When Ca7Au3 in Pbca is calculated with r²SCAN, the resistivity times mean free path along worst axis is 58.4 ×10⁻¹⁶ Ω m².

We ran r²SCAN on Sc3Ni8Sn in P3m1 and found that its nearest neighbours (Ni–Ni) is 2.38 Å, its nearest neighbours (Sc–Ni) is 2.77 Å and its nearest neighbours (Ni–Sn) is 2.78 Å.

When SmAgAs2 in P4/nmm is calculated with r²SCAN, the field gradient Vzz (Ag) is 0.41 ×10²¹ V/m² and the field gradient's asymmetry (Ag) is 0.00.

When Ba3CaSe4 in Cmmm is calculated with r²SCAN+rVV10, the electron mass (along b) is 0.38 m_e, the electron mass (along c) is 0.50 m_e and the electron mass (along a) is 0.51 m_e.

We ran r²SCAN on Cr2FeNi in Pmmm and found that its mean interband ε2 from 800 to 2500 nm is 29.

When TlCu3Se2 in C2/m is calculated with r²SCAN, the volume is 20 Å³ per atom.

We ran r²SCAN on K2FeC4O4 in Fddd and found that its nearest neighbours (C–O) is 1.18 Å, its nearest neighbours (Fe–C) is 1.73 Å and its nearest neighbours (K–O) is 2.71 Å.

We ran r²SCAN+rVV10 on Y4SbAsTe2 in P2/m and found that its field gradient Vzz (Sb) is 1.14 ×10²¹ V/m², its field gradient's asymmetry (Sb) is 0.41, its quadrupole coupling size (Sb) is 14.9 MHz, its highest NQR line (Sb) is 4.34 MHz, its field gradient Vzz (As) is 0.95 ×10²¹ V/m² and its field gradient's asymmetry (As) is 0.88.